Calculated properties

Crystal	Symmetry	Case	Theory	Theoretical minimum direct band gap [eV]
Al4PAsSb2	Cm	-	HSE06@PBE	1.657
ordered LuTa$_{0.5}$Nb$_{0.5}$O$_{4}$	P2, monoclinic	-2.25% [100] uniaxial strain	HSE06@PBE	6.002